At the r2SCAN level, NaLi4Mg4Zn6Al5Te20 in I-4 shows a magnetic moment per atom of 0.0 Bohr magnetons per atom. According to r2SCAN, Cu3PSe2S2 in Fmm2 has a magnetic moment per atom of 0.0 Bohr magnetons per atom. According to r2SCAN+U, Li2Cu3F8 in P4_332, cubic (remark: the magnetic order is undecided) has a magnetic moment per atom of 0.2 Bohr magnetons per atom. At the r2SCAN level, Ca2Zr10Bi2N5 in I-4m2, tetragonal shows a magnetic moment per atom of 0.0 Bohr magnetons per atom. According to HSE06, BiRhO3 in Cmcm has a magnetic moment per atom of 0.0 Bohr magnetons per atom. According to r2SCAN, W9Si18N36F in P-6m2, hexagonal has a magnetic moment per atom of 0.0 Bohr magnetons per atom. According to r2SCAN+D4, Lu2YC in R-3m (remark: the magnetic order is undecided) has a magnetic moment per atom of 0.2 Bohr magnetons per atom. At the HSEsol level, Mg16Cd7GeSe8S16 in Pm, monoclinic shows a magnetic moment per atom of 0.0 Bohr magnetons per atom. At the r2SCAN level, ScRu2Ga in P4/mmm, tetragonal (remark: the magnetic order is undecided) shows a magnetic moment per atom of 0.1 Bohr magnetons per atom. At the r2SCAN level, TlSr16Hf7O32 in P2/m (remark: the magnetic order is undecided) shows a magnetic moment per atom of 0.0 Bohr magnetons per atom. According to r2SCANh, Cu16Zn7SnSi8Te16S16 in P2, monoclinic has a magnetic moment per atom of 0.0 Bohr magnetons per atom. At the r2SCAN+rVV10 level, LiGaO2 in Pbam, orthorhombic shows a magnetic moment per atom of 0.0 Bohr magnetons per atom. According to r2SCAN+rVV10, TiSiO4 in Cmmm, orthorhombic has a magnetic moment per atom of 0.0 Bohr magnetons per atom. According to r2SCAN, Bi2Hf35Sn11O96 in P2, monoclinic has a magnetic moment per atom of 0.0 Bohr magnetons per atom. According to r2SCAN+rVV10, KTeOF5 in P1, triclinic has a magnetic moment per atom of 0.0 Bohr magnetons per atom. At the r2SCAN level, Sc3AlO6 in R3 shows a magnetic moment per atom of 0.0 Bohr magnetons per atom. According to r2SCAN+rVV10, Sc6HfZr2N6 in P-31m, trigonal has a magnetic moment per atom of 0.0 Bohr magnetons per atom. According to r2SCAN+rVV10, HgTe in Pnnm, orthorhombic has a magnetic moment per atom of 0.0 Bohr magnetons per atom. According to r2SCAN+rVV10, TlTiS4 in P21/c has a magnetic moment per atom of 0.0 Bohr magnetons per atom. According to r2SCAN, NaAl3 in Cmcm, orthorhombic has a magnetic moment per atom of 0.0 Bohr magnetons per atom. At the r2SCAN level, GdNi3 in P6_3/mmc, hexagonal shows a magnetic moment per atom of 1.6 Bohr magnetons per atom. In the lab, GdNi3 (R-3m) shows a saturation moment per atom of 1.64 μB (probably not fully saturated). According to r2SCAN, MnInN2 in I-42d has a magnetic moment per atom of 1.0 Bohr magnetons per atom. According to r2SCAN, Ba3O2(SO4) in Cmc2_1, orthorhombic has a magnetic moment per atom of 0.0 Bohr magnetons per atom. According to r2SCAN+rVV10, KSbO3 in Pm-3m has a magnetic moment per atom of 0.0 Bohr magnetons per atom.